Calculated properties

We ran PBEsol+D3(BJ) on ordered GaTe0.625Se0.375 in Pm, monoclinic (Pm order with 47% unlike pairs) (remark: doubtful: it includes the strain energy of another functional's geometry) and found that its energy relative to the Pm order with 36% unlike pairs is -8.730 meV/atom.